Task: estimate the Stillinger-Weber (force field) result for Hg5ZnS4TeSe (Pm, #6).
Answer: shear modulus (Hill average) 22.78 GPa, Young's modulus (Hill average) 61.14 GPa, Poisson's ratio (Hill average) 0.342, longitudinal speed of sound in a polycrystal 3.563 km/s, transverse speed of sound in a polycrystal 1.746 km/s and elastic Debye temperature 197.1 K

Q: What does HSE06 give for SrTlO6I (P312)?
A: The shear modulus (Hill average) is 36.72 GPa, the Young's modulus (Hill average) is 96.28 GPa, the elastic constant C11 is 184.1 GPa, the elastic constant C12 is 105.5 GPa, the elastic constant C13 is 45.26 GPa and the elastic constant C33 is 88.43 GPa.